Computed values

| compound | space group | case | theory | remark | result |
|---|---|---|---|---|---|
| model SiOCH: methylated a-SiO2, 2.8 Si-CH3 nm⁻², 1.4 OH nm⁻² | - | bis(ethylcyclopentadienyl)ruthenium adsorbed on a full inhibitor layer of octylphosphonic acid (bound by OctPO3H2 + OH* → PC8H18O3* + H2O; 0.7 per nm²), 10 Pa gas pressure, 1.45 nm² cell | transition-state theory on rev-vdW-DF2//r2SCAN+rVV10 | not checked against measurements; one patch of a glass that a learned potential made; the slab may have a lower form; with estimated vibrations | log10(θ) at adsorption-desorption equilibrium for the intact molecule, 250 °C, reactions ignored -7.3 |
| polar orthorhombic hafnium(IV) oxide | Pca2_1, #29 | H interstitial defect (H_i), overall spin moment 1 μB when the defect charge is 0, 0 μB when it is -1, metastable arrangement when it is 0 | DD-r2SCAN | one charge is never the lowest (negative U) | ΔQ (0/-1) 4.57 amu^½ Å; largest atomic displacement between the 0 and -1 charge states 0.45 Å |
| CH3CH2CH3_ads on iridium (211) | - | - | RPBE//rev-vdW-DF2 | the same calculation in rev-vdW-DF2 missed its lab check | adsorption energy (negative values indicate binding) 0.19 eV; ΔEf [CH4(g)/H2(g) reference] 1.79 eV |
| amorphous hydrogenated silicon carbide (a-SiC:H) containing 42 at.% hydrogen (Si40C44H60 model) | - | reaction Si-CH3 + H2 → Si-H + CH4 of one molecule with one Si-CH3 bond, at one 1.88 Å bond picked for a low transition state and for a low product, with the attacked Si bonded to 2 C and 2 Si, and the leaving C to 3 H and 1 Si at angles of 108°, 109° and 114° to the bond | r2SCAN+rVV10 | this method missed its lab check on reaction energies; the glass is a bond-switching model | reaction energy E_rxn (w.r.t. the isolated molecule and bare glass, by-product outgassed, negative if downhill) -0.50 eV |
| a-InGaZnO4 (low density, 5.53 g/cc) | - | Ga atom (neighbours O at 1.80, 1.89 and 1.90 Å; H at 1.58 Å; nearest metal In at 3.05 Å; 1.58 Å from the defect) at an O vacancy holding one H (charge +1; as H on metal; the missing O was bonded to 1 In, 2 Ga and 1 Zn; nearest metals Ga at 1.7 Å, In at 2.5 Å, Ga at 2.6 Å, Zn at 2.7 Å and Ga at 3.4 Å) | LAK on r2SCAN geometries | such values missed their lab check; a learned potential made the glass | ⁷¹Ga C_Q -25.6 MHz; electric field gradient asymmetry parameter 0.31 |
| Ca-doped tetragonal (P42/nmc) ZrO2 with Ca on 3.12% of cation sites and compensating vacancies on 1.56% of O sites | - | epitaxial constraint: polar phase (111), biaxial strain 0%, orientation of lowest energy for this phase, 1 SQS, Zr31CaO63 | GGA-PBEsol | the same calculation in r2SCAN+rVV10 missed its lab check | average low-frequency dielectric constant at constant strain 50.3; clamped static out-of-plane κ for a fourfold axis about 55° to the film normal 48.1; lowest principal static dielectric constant at constant strain 21.1; intermediate principal value of the clamped static dielectric tensor 63.8; maximum principal value of the clamped static dielectric tensor (constant strain) 65.9 |
| first transition state in the aqueous oxidation of the Si-Si bond of SiH2(OH)-Si(GeH3)3 (a cluster model of SiGe) by peracetic acid | - | 3 further explicit waters, etchant at 1 mol/L, multistep oxidation; at this point: Si-O forms and 2 H transfers | ωB97M-V/SMD//B3LYP-D4 | - | Wiberg bond order between the central Si and the leaving Si 0.90; central Si atomic charge (IAO) 0.91 e; leaving Si atom charge (IAO) -0.11 e; Si-O WBO (bond being formed) 0.38 |
| gas-phase ion-pair formation e⁻ + GaH3(OMe2) → GaH2(OMe2)⁺ + H⁻ + e⁻ | - | - | r2SCAN-D4//ωB97X-D3(BJ) | not checked against measurements | Eth (thermochemical, 0 K) 8.34 eV |
| monoclinic zirconium(IV) oxide | P2_1/c, #14 | Ag interstitial defect (Ag_i) | r²SCAN | - | silver Bader net charge at a total defect charge of +3 1.08 e; silver Bader net charge at a total defect charge of +2 0.83 e; silver Bader net charge at a total defect charge of +1 0.54 e; silver Bader net charge at a total defect charge of -1 -0.17 e |
| Ga-Zn-O in the amorphous phase (Ga:Zn at. ratio 1:1) | - | O atom (bonded to 2 Ga and 1 Zn at 1.81 to 1.99 Å), undefected host, quenched structure no. 2 | r2SCAN with semicore states | such values missed their lab check; a learned potential made the glass | ¹⁷O C_Q 6.09 MHz |
| O vacancy occupied by a single H atom in amorphous In-Ga-Zn-O (In:Ga:Zn = 1:3:6) | - | site average | r²SCAN | a learned potential made the glass; not checked against measurements | ΔE‡ of the lowest-barrier hop from H on metal to hydroxyl, defect charge +1 1.18 eV; smallest activation energy for an elementary H jump between metal cations, charge state +1 1.44 eV |
| clean ruthenium (0001) surface | - | (benzene)(1,3-cyclohexadiene)ruthenium adsorbed on a full inhibitor layer of acetic acid (bound by AcOH → C2H3O2* + ½ H2; 7.6 per nm²), less one molecule per cell,, simulation cell cross-section 1.57 nm² | r2SCAN+rVV10 | - | closest approach of the molecule's C to any inhibitor H atom 2.62 Å; Δz of the precursor's Ru from the undisturbed layer's top heavy atom, positive above it 3.6 Å; total Bader charge of the adsorbed molecule 0.01 e |
| zinc-blende GeSi | F-43m, #216 | N on the Ge site (N_Ge), ordered structure, neutral defect with 1 unpaired electron, N relaxed off-site, defect concentration 1×10²⁰ cm⁻³ | HSE06 (partly with r2SCAN force constants) + T-matrix and Boltzmann transport | the same calculation in r2SCAN missed its lab check; leaves out scattering by the defect's spin or reorientation; from a small supercell, whose images affect the defect strongly; the real, disordered material conducts heat much less well | average phonon-defect scattering rate at 0.5 THz due to the mass difference only 0.0060 ns⁻¹; average phonon-defect scattering rate at 1 THz due to the mass difference only 0.095 ns⁻¹; average phonon-defect scattering rate at 1.5 THz due to the mass difference only 0.48 ns⁻¹; average phonon-defect scattering rate at 2 THz due to the mass difference only 1.6 ns⁻¹; average phonon-defect scattering rate at 3 THz due to the mass difference only 13 ns⁻¹; average phonon-defect scattering rate at 4 THz due to the mass difference only 55 ns⁻¹ |
| fluorinated (0001)-oriented alpha-phase Al2O3, fluorine areal density 15.3×10¹⁴ cm⁻² | - | reaction Al* + 3 F* + 3 SiBr4(g) → Al vacancy + AlBr3(g) + 3 SiFBr3(g) at a top Al atom (originally bonded to 3 O and 3 F), 1.37 nm^2 surface supercell | rev-vdW-DF2//r2SCAN+rVV10 | r2SCAN+rVV10 missed its lab check on which materials etch | overall reaction energy, normalized per atom removed 3.30 eV |
| diamond cubic Si | Fd-3m | vacancy of Si next to interstitial Li, charge +1, spin 1, about Cs symmetry, nucleus: Si with 3 Si at 2.35 to 2.36 Å, 3.97 Å from the atom with the most spin | r2SCAN on HSE06 geometries | - | atomic spin population (Voronoi partitioning) -0.090 electrons |
| gas-phase reaction ZnI2 → ZnI + I | - | - | ωB97M-V//PBE0-D3(BJ) | - | reaction enthalpy at 298 K 298.9 kJ/mol |
| Be2Ta3 | P4/mbm, #127 | - | RPBE | not checked against measurements | Fermi surface area (both spin channels included) 31.5 Å⁻²; average carrier speed at the Fermi level 4.06 ×10⁵ m/s; DOS at EF 0.763 states/(eV atom) |
| W_2 on clean β-Mo2N(001) | - | putative global minimum, unreacted with the surface | GGA-PBEsol | the same calculation in r2SCAN+rVV10 missed its lab check; rests on an intact structure that is metastable against reacting with the surface | island binding energy per atom with respect to well-separated adatoms (> 0 if bound) 0.23 eV; E_(N−1) + E1 − EN (adsorbed clusters and isolated adatom) 0.47 eV; per-atom energy with the bulk metal as zero 2.54 eV; mean adsorption energy per atom relative to free atoms (positive = exothermic) 6.60 eV |
| gaseous SiFClBrI | - | name: bromochlorofluoroiodosilane | ωB97M-V without VV10//ωB97X-D3(BJ) | not checked against measurements | mean static electronic polarizability ⟨α⟩ 13.6 Å3 |
| single gas-phase pair of neutral Ar and Os atoms | - | lowest-energy state found, with respect to the isolated atoms | scalar-relativistic ωB97M-V | not checked against measurements | potential energy of interaction with the atoms 0.7 Å apart 606.2 eV; potential energy of interaction with the atoms 0.8 Å apart 366.3 eV; potential energy of interaction with the atoms 0.9 Å apart 225.0 eV |
| reaction Ta(CH3)3Cl2* + SiH3* → Ta(CH3)3Cl* + SiH3Cl* on the Si-terminated TaSi2(10-12) surface | - | - | optB88-vdW//rev-vdW-DF2 | the same calculation in rev-vdW-DF2 missed its lab check; further bonds break past the saddle | barrier height from the separately adsorbed reactants 1.38 eV |
| β-trisilicon tetranitride | - | Ti on the Si site (Ti_Si), net charge -2, S = 1 spin state, roughly Cs-symmetric | PBEsol on HSE06 geometries | - | net spin magnetization summed over all N sites 0.39 electrons; net spin magnetization summed over all Si sites 0.34 electrons; net spin magnetization summed over all Ti sites 1.27 electrons |
| decomposition of surface-bound CHCHCHC to surface-bound CCHCHC and hydrogen adatom on Mo(110) | - | - | optB88-vdW//rev-vdW-DF2 | not checked against measurements | reaction energy with each species adsorbed separately -0.29 eV |
| rhombohedral moly disulfide | - | Ga on the Mo site (Ga_Mo) | r2SCAN+rVV10 with HSE06 band edges | a charge may not be stable; an unsure finite-size correction; this method missed its lab check | ε(−2/−3) − Ev 1.33 eV; Ec − ε(−2/−3) 0.09 eV |